Simulation summary

Formula & Symmetry & Case & Functional & Remark & Result \\
\hline
Si3H8* → SiH3SiH2* + SiH3* step on the Si-terminated ZrSi2(021) slab (bulk axes ordered c < a < b) & - & - & rev-vdW-DF2 & this method missed its lab check; a pose with a barely broken bond is lower; the saddle is mainly another motion than the bond's breaking & activation energy from the adsorbed reactant 0.10 eV \\
YAl3 & P6_3/mmc, No. 194 & aluminum-site vacancy (V_Al) & r2SCAN meta-GGA & not checked against measurements & activation volume of migration in the basal plane 6.9 Å^3; ν* (Vineyard), ⊥ c 24 THz; modulus of the saddle-point imaginary phonon frequency for migration perpendicular to the c axis 4.7 THz \\
amorphous HfO2 surface bearing 6.7 OH groups per nm² & - & reaction [C2F3O2]* + HfCl4 → Cl* + [C2F3O2]HfCl3* at a full inhibitor layer of CF3COOH (bound by CF3COOH + OH* → C2O2F3* + H2O; 4.2 per nm²), less one molecule per cell,, supercell area of 1.19 nm² & ωB97M-V//r2SCAN+rVV10 & not checked against measurements; an unconfirmed saddle; one patch of a glass that a learned potential made & transition-state energy relative to the separated reactants -0.28 eV; energy barrier with respect to the adsorbed state 0.60 eV \\
an isolated pair of neutral Br and Ir atoms & - & lowest electronic state found, the interaction energy over the bare nuclei's repulsion & scalar-relativistic r2SCAN & not checked against measurements & V(r)/[Z₁Z₂e²/(4πε₀r)] at a separation of 0.8 Å 0.0116; V(r)/[Z₁Z₂e²/(4πε₀r)] at a separation of 0.9 Å 0.00804; V(r)/[Z₁Z₂e²/(4πε₀r)] at a separation of 1 Å 0.00556 \\
non-crystalline In–Ga–Zn oxide with [In]:[Ga]:[Zn] = 1:3:2 & - & In atom (with a share of the trapped electrons; neighbours O at 2.19, 2.23, 2.35, 2.45 and 2.55 Å; nearest metal Zn at 2.72 Å; 2.04 Å from the defect) at an O vacancy (charge 0; the missing O was bonded to 1 In, 1 Ga and 1 Zn; nearest metals Zn at 1.7 Å, In at 2.0 Å, Ga at 2.6 Å, Zn at 3.2 Å and Ga at 3.6 Å) & r2SCAN meta-GGA & a learned potential made the glass & gain ΔNs in sphere-integrated s-state occupation, referenced to the same atom in the defect-free system 0.12 \\
Ru & P6_3/mmc, No. 194 & hop of a single V impurity into an adjacent Ru vacancy, jump vector (0.33, 0.67, 0.5) in fractional coordinates, jump length 2.64 Å & RPBE + a wind-force scattering model & the same calculation in r2SCAN missed its lab check; its sign is often wrong in transition metals & electromigration wind-force coefficient K, Z*_wind × ρ, with j parallel to the jump vector (negative = force in the direction of electron flow) 119 μΩ·cm \\
GaAs(110) with one OH adsorbed at each top-layer Ga site and one H at each top-layer As site & - & O atom (in ClMoO2; bonded to Mo; one of 2 alike) of the adsorbed product of the step O-H* + MoO2Cl2 → O-MoO2Cl* + HCl, adsorbate coverage of 0.74 per nm² & r2SCAN ΔSCF on r2SCAN+rVV10 geometries & not checked against measurements; the surface is metastable, as it has a lower form; the product may have lower forms; less sure, as electrons probably drifted into a level that the hole pulls down & ΔBE(O 1s) vs. O bonded to Mo in MoO2Cl2(g) -2.67 eV; O 1s final-state shift (screening part only) vs. Mo-bonded O in MoO2Cl2(g) -1.65 eV \\
alpha-cristobalite SiO2 (101) surface, single silanol coverage 4.9 /nm² & - & reaction O-H* + Si2Cl6 → O-Si(SiCl3)Cl2* + HCl (first ligand exchange; SiCl3 = trichlorosilyl), surface supercell of 1.63 nm² & ωB97M-V//r2SCAN+rVV10 with a CCSD(T) cluster correction & not checked against measurements & ΔE_ads before reaction (negative if bound) -0.65 eV; reaction energy from separated reactants to separated products -0.69 eV; product-complex energy relative to the separated reactants (products adsorbed, not yet desorbed) -0.84 eV; energy of desorption of the gaseous product 0.14 eV \\